Calculated properties

- BeCdTe2 (Pmc21): r²SCAN+rVV10 and r²SCAN elastic stiffness C44 20.1 GPa, elastic stiffness C55 18.6 GPa, elastic stiffness C66 19.5 GPa